cubic Cu2O (space group No. 224), (111)-plane biaxial strain: +3%, cell clamped out of plane | PBE+D3(BJ) (remark: doubtful: it includes the strain energy of another functional's geometry) | elastic strain energy: 22.08 meV/atom
cubic NbNa3S4 (space group No. 217) | HSE06@PBE | computed minimum vertical band gap: 2.944 eV